Computed values

With r2SCAN+rVV10, we obtain for La3Mg2P2Se2 (R-3m, rhombohedral) a shear modulus of 43 GPa and a Young's modulus of 108 GPa.
With r2SCAN+rVV10, we obtain for 2H-Ge0.5Si0.5 a shear modulus of 64 GPa and a Young's modulus of 153 GPa.
Calculations on Cs4NiPdBiP3 (Amm2) with DFT-r2SCAN yield a shear modulus of 9 GPa and a Young's modulus of 22 GPa.
With DFT-r2SCAN, we obtain for CsAgIn2Te4 (C2/c) a shear modulus of 9 GPa and a Young's modulus of 23 GPa.